Simulation summary

thermal ALD of Ir on Ir(111) from Ir(C2H4)2Cp, then chd, doses: 10 Pa for 2 s then 100 Pa for 10 s, with 5 s purges, chd: 1,3-cyclohexadiene by a mean-field microkinetic model on RPBE//rev-vdW-DF2 (worse than guessing on published processes) (remark: this model missed its lab check; the model has no sink for the precursor's carbon, so any that stays limits growth; no growth of Ir; that may be false, as this functional puts deposition too far uphill) → net Ir GPC at 100 °C 0.00 atoms/nm², net Ir GPC at 200 °C 0.00 atoms/nm², net Ir GPC at 300 °C 0.00 atoms/nm², net Ir GPC at 400 °C 0.00 atoms/nm²